First-principles data

RPBE//rev-vdW-DF2 run on N2O(ad) → NO(ad) + N(ad) on Cp/Ir(111) (Cp precoverage 1.9 × 10¹⁴ cm⁻²), surface cell area 1.61 nm² (remark: the layer has a lower arrangement that the search missed; the barrier may be too high, as the path starts above the reactants' lowest state; counts from the reactant's rearranged layer; the top may be too high, as its layer is in a higher form than the reactant's; the clean surface's cell may differ in width) finished: transition-state destabilisation relative to the clean surface, both energies referenced to the gas (positive = less stable) = -0.06 eV
rev-vdW-DF2 run on the reaction (CH3)2NNH2* → N(CH3)2* + NH2* on Mo(110) precovered with 1.1 PhMe per nm², 1.75 nm² cell (remark: this method missed its lab check on clean surfaces' barriers; the clean surface's cell may differ in width) finished: transition-state destabilisation relative to the clean surface, both energies referenced to the gas (positive = less stable) = 0.22 eV
optB88-vdW//rev-vdW-DF2 run on the reaction Rh(acac)(cod)* → Rh(cyclo[CCH2CH2CHCHCH2CH2CH])(acac)* + H* on Rh(211) precovered with 7.9 NH per nm², 1.78 nm² cell, acac: acetylacetonate, cod: 1,5-cyclooctadiene (remark: the same calculation in rev-vdW-DF2 missed its lab check on clean surfaces' barriers; the surface itself rearranges; the layer rearranges into a higher form than its reference, and a lower one may exist; the clean surface was searched harder than the layer; it binds differently on the clean surface) finished: transition-state destabilisation relative to the clean surface, both energies referenced to the gas (positive = less stable) = 2.96 eV
optB88-vdW//rev-vdW-DF2 run on dissociation of adsorbed HCOOH into adsorbed COOH and H on CO-precovered Ru(10-15) (8.9 CO per nm²), surface cell area 1.35 nm² (remark: the same calculation in rev-vdW-DF2 missed its lab check on clean surfaces' barriers; the barrier may be too high, as the path starts above the reactants' lowest state; the layer rearranges into a higher form than its reference, and a lower one may exist; the search may have missed a lower arrangement of the layer; the clean surface's value is doubtful) finished: transition-state destabilisation relative to the clean surface, both energies referenced to the gas (positive = less stable) = 0.84 eV